Task: estimate the derived from HSE06, and from the study of self-trapping (r2SCAN+rVV10, with the carrier's self-interaction removed), with any spin-orbit correction result for CsRbC2O4 (Pnma).
Answer: calculated band gap, with any spin-orbit shift, less the depth of the self-trapped hole's level 1.67 eV